DFT results

- rock-salt gallium arsenide: PET-OMat-S (machine-learned potential) G_VRH 18.95 GPa, VRH Young's modulus 51.43 GPa, energy relative to zinc blende 326.8 meV/atom, Poisson's ratio (Voigt–Reuss–Hill average) 0.357, polycrystalline longitudinal elastic wave velocity vl 3.725 km/s, aggregate shear-wave velocity VS 1.756 km/s; vs measured: GaAs (F-43m): shear modulus = 46.6 GPa, Young's modulus = 117 GPa, longitudinal speed of sound = 5.12 km/s, transverse speed of sound = 3.35 km/s (300 K); GaAs (sphalerite, F-43m): Poisson's ratio = 0.29
- magnesium cadmium gallium oxide (MgCdGa4O8) (F-43m): HSE calculated direct gap Eg,dir 3.996 eV
- ZnTiCO (R3m): r²SCAN volume per atom 12.4 Å³/atom
- intermetallic WCu5 (P6_322): GGA-PBE (remark: doubtful: the average over energy may be far from the value at the Fermi level itself, and can even change the other way) electronic density of states near the Fermi level (within about 0.4 eV) 0.679 states/eV per atom